DFT results

Q: What does DD-RSH-CAM give for Cl substituting for O (Cl(O)) in Pd5Sr6O15 in C2, #5 (Wyckoff position 4c at (0.14, 0.85, 0.85))?
A: The (0/+) charge transition level above the VBM is 1.83 eV and the donor ionization energy (0/+) is 1.91 eV.

Q: What does HSE give for ordered AgGaTe1.5Se0.5(110) in C2, #5 (Ag termination above Te, from the bulk band edges)?
A: The electron affinity (EA) is 4.01 eV.

Task: estimate the r²SCAN with HSE06 band edges result for Cd vacancy in Cd2SnGeP4 in I-4 (site 2c at 0 0.5 0.25) (remark: further charges may be stable).
Answer: (+/2+) charge transition level above the VBM 0.41 eV, (+/2+) charge transition level below the CBM 0.99 eV, (2-/+) charge transition level above the VBM 0.45 eV and (2-/+) charge transition level below the CBM 0.94 eV

Q: What does HSE give for VMgCuO4(111) in Cmcm, #63 (a half-occupied layer of MgO2 termination above Cu, from the bulk band edges)?
A: The electron affinity (EA) is 3.81 eV.

Task: estimate the r²SCAN with HSE06 band edges result for V on Cu's site in CuBeGaSe3 in Cm (remark: further charges may be stable).
Answer: free-to-bound emission linewidth at 300 K (hole capture in charge state 0) 0.22 eV

Q: What does HSE give for WYN3(001) in C2/c, #15 (N termination above 2 N, from the bulk band edges)?
A: The E_vac − E_VBM is 6.61 eV.

Q: What does HSE give for Ce substituting for Ca (Ce(Ca)) in Zr3Ca2O8 in C2/m, #12 (remark: further charges may be stable)?
A: The (+/2+) charge transition level above the VBM is 2.29 eV and the (+/2+) charge transition level below the CBM is 3.10 eV.

Q: What does r²SCAN with HSE06 band edges give for N substituting for O (N(O)) in BeNa2B2O5 in C2/c, #15 (at (0, 0.43, 0.25), Wyckoff 4e, for the growth condition that minimizes the defect's E_f)?
A: The formation energy E_f of the defect with charge +2 for a Fermi level at the top of the valence band is 2.09 eV, the formation energy E_f of the defect with charge +1 for a Fermi level at the top of the valence band is 1.27 eV, the formation energy E_f of the defect with charge 0 for a Fermi level at the top of the valence band is 2.21 eV and the formation energy E_f of the defect with charge -1 for a Fermi level at the top of the valence band is 5.54 eV.

Task: estimate the r²SCAN+rVV10 with HSE06 band edges result for a Te-on-Al antisite (Te(Al)) in AlAuTe2 in Ibam, #72 (growth conditions giving the lowest defect formation energy).
Answer: defect formation energy at mid-gap 1.94 eV

Task: estimate the r²SCAN+rVV10 result for the (001) surface of ThSiTe in I4/mmm (ending in Te over Th).
Answer: average surface stress (f_xx + f_yy)/2 (positive in tension) 2.4 N/m

Q: What does r²SCAN give for C15 Fe2Zr(111) (a half-occupied layer of Zr termination above Fe and, on the other side, a half-occupied layer of Zr termination above 3 Fe)?
A: The average surface formation energy is 2.52 J m-2 and the average isotropic surface stress (positive = tensile) is 2.1 N/m.

Q: What does r²SCAN give for manganese mononitride(110) in F-43m, #216 (MnN termination above MnN)?
A: The μ_loc (topmost Mn atoms) is 2.42 μ_B.

Q: What does r²SCAN+rVV10 give for anti-Th3P4-type Y4Sb3(110) (Y termination above Sb)?
A: The work function is 3.27 eV.

Task: estimate the r²SCAN result for rutile chromium(IV) oxide(110) in P4_2/mnm, #136 (O termination above Cr2O2).
Answer: γ_surf 1.10 J m-2

Q: What does RPA+ on HSE06's orbitals give for interstitial In diffusion in carborundum (4H, 1+ charge state) (remark: The program warned of gap_may_close; this method missed its lab check)?
A: The migration barrier in the (0 0 1) plane is 3.30 eV.

Task: estimate the r²SCAN result for the (011) surface of Ca3Pt4Si4 in Immm (ending in Ca over Pt).
Answer: work function 3.71 eV

Task: estimate the HSE result for C8H4ClN2OTl(012) in P2_1/c, #14 (H termination above TlH2 and C, from the bulk band edges).
Answer: E_vac − E_VBM 5.64 eV

Q: What does r²SCAN with HSE06 band edges give for Se on Ge's site in Ag2BeGeSe4 in I-4 (remark: further charges may be stable)?
A: The zero-phonon line for hole capture in charge state -1 is 1.27 eV, the lattice reorganization energy λ (h⁺ capture, initial q = -1) is 0.48 eV, the average phonon energy ⟨ħω⟩ for hole trapping at a defect of charge -1 is 13 meV, the lower bound on the electron–phonon coupling strength (Huang–Rhys S) for hole capture at defect charge -1 is 37.0, the classical nonradiative hole-trapping barrier (defect charge -1 before capture) is 0.33 eV and the peak emission energy E_em for hole capture at charge -1 (if radiative) is 0.79 eV.

Q: What does r²SCAN give for zinc metasilicate(100) in Ibam, #72 (O termination above Si and 2 O)?
A: The energy of occupied surface states above the valence band maximum is 0.50 eV and the average surface stress (f_xx + f_yy)/2 (positive in tension) is -1.5 N/m.

Q: What does HSE give for orthorhombic antiperovskite Ca3SiO(100) in Pnma, #62 (Ca termination above CaSiO, from the bulk band edges) (remark: The ionisation energy lies outside the usual range, so it may be wrong)?
A: The E_vac − E_VBM is 1.80 eV.

Task: estimate the r²SCAN+rVV10 result for the (010) surface of CsSbS2 in P21/c (ending in S over Sb).
Answer: γ_surf 0.32 J m-2

Q: What does r²SCAN with HSE06 band edges give for Al substituting for Mg (Al(Mg)) in Mg6SeS5 in C2/m, #12 (8j position, fractional coordinates 0.24, 0.33, 0.75, at the defect's most favourable allowed chemical potentials)?
A: The formation energy E_f of the defect with charge +1 for a Fermi level at the top of the valence band is -1.75 eV, the formation energy E_f of the defect with charge 0 for a Fermi level at the top of the valence band is 1.51 eV and the formation energy E_f of the defect with charge -1 for a Fermi level at the top of the valence band is 4.89 eV.

Q: What does r²SCAN with HSE06 band edges give for a vanadium monovacancy (v(V)) in V2ZrCaO8 in I-4m2, #119 (2b site (0, 0, 0.5), under growth conditions most favorable to the defect)?
A: The defect formation energy at mid-gap is 6.06 eV.

Task: estimate the r²SCAN+U result for CrSbP2O8(010) in P2_1/m, #11 (2 O termination above CrSbP2O4).
Answer: energy of occupied surface states above the valence band maximum 0.50 eV, energy separation of unfilled surface states below the conduction-band bottom 0.11 eV and average surface stress (f_xx + f_yy)/2 (positive in tension) 0.3 N/m

Task: estimate the r²SCAN+rVV10 result for C7H9BrCuN(111) in C2/c, #15 (H (out of CH2) termination above a half-occupied layer of H, HBr (out of H2Br), a half-occupied layer of C2H2, H (out of H2Br), a half-occupied layer of H, CH, 2 H, CH (out of CH2), C, 2 C, CuC, 3 H, C, N and CuCH2Br).
Answer: γ_surf 0.16 J m-2

Q: What does r²SCAN give for a disordered solid solution of Sc2S2.25Se0.75 in Fddd, #70?
A: The mean Sc–S NN distance is 2.59 angstrom and the mean Sc–Se NN distance is 2.68 angstrom.

Task: estimate the r²SCAN with HSE06 band edges result for a Sr monovacancy (V(Sr)) in ordered Sr0.2Ca0.8O in C2/m, #12.
Answer: (2-/-) charge transition level above the VBM 1.32 eV and (2-/-) charge transition level below the CBM 3.84 eV

Task: estimate the r²SCAN with HSE06 band edges result for Cr on C's site in Si2(CN2)N2 in Aea2.
Answer: zero-phonon line for hole capture in charge state -1 3.66 eV, lattice reorganization energy λ (h⁺ capture, initial q = -1) 1.86 eV, average phonon energy ⟨ħω⟩ for hole trapping at a defect of charge -1 68 meV, classical nonradiative hole-trapping barrier (defect charge -1 before capture) 0.44 eV, peak emission energy E_em for hole capture at charge -1 (if radiative) 1.80 eV and free-to-bound emission linewidth at 300 K (hole capture in charge state -1) 0.90 eV

Q: What does HSE give for a disordered solid solution of Y0.492Ho0.508N in Fm-3m, #225 (remark: 4f levels left out)?
A: The computed band gap is 1.00 eV.

Task: estimate the r²SCAN with HSE06 band edges result for Lu vacancy in Lu2Sn2O7 in Fd-3m.
Answer: number of unpaired electrons per defect of charge -2 1 and number of unpaired electrons per defect of charge -3 0.00

Q: What does r²SCAN give for the (100) surface of orthorhombic PtSi in Pnma (ending in Si over 2 Pt)?
A: The change in distance of the outermost Si atoms from the slab midplane on relaxation is -0.08 angstrom.

Task: estimate the r²SCAN+rVV10 with HSE06 band edges result for Sb substituting for Ge (Sb(Ge)) in GeSeS in P2_1/c, #14.
Answer: number of unpaired electrons per defect of charge +1 0.00, number of unpaired electrons per defect of charge 0 1 and number of unpaired electrons per defect of charge -1 0.00